First-principles data

ScBiSb2Te6 (space group Pm) was studied in PBE+D3(BJ), where its calculated band gap Eg equals 0.46 eV. the hexagonal TaPbSe2 (11-20) surface (space group P-6m2, no. 187) (t_film = 5.1 Å) was studied in DFT (LDA), where its mean NN distance equals 2.619 Å, its slab thickness d between the centres of the outermost atoms equals 3.758 Å and its minimum distance between any two atoms equals 2.468 Å. the orthorhombic V3GeN (110) surface (space group Cmcm, no. 63) (t_film = 11.5 Å) was studied in DFT (r2SCAN), where its vacuum work function equals 3.89 eV. trigonal ordered MoS0.5Te1.5 (space group P3m1, no. 156) was studied in AM05, where its calculated max. energy gap near EF equals 0.247 eV and its calculated gap between the highest occupied and lowest unoccupied levels equals 0.247 eV. Within DFT (r2SCAN), a (10-10)-oriented slab of TaW2 (thickness ≈ 8 Å, indexed as {211} in the underlying cubic cell, Re substituted for the outermost W) is found to have a density of states within about 0.2 eV of the Fermi energy of 0.809 states/eV per atom. A neutral H interstitial in La5Sb3 (space group P63/mcm) (32-atom cell) was studied in DFT (PBE), where its density of states within about 0.4 eV of the Fermi energy equals 0.885 states/eV per atom. A molybdenum-for-bismuth substitution in tetragonal BiF5 (space group I4/m, no. 87) (on 1 of 4 sublattice sites) was studied in PBE+D3(BJ), where its a-axis lattice constant equals 6.536 Å, its unit-cell edge length c equals 4.364 Å, its mean dopant–neighbour distance over the 6 closest atoms equals 1.841 Å and its change in cell volume per atom equals -1.995 %. A (0001)-oriented slab of Pb (roughly 15 angstroms thick) was studied in DFT (PBEsol), where its vacuum work function equals 3.63 eV.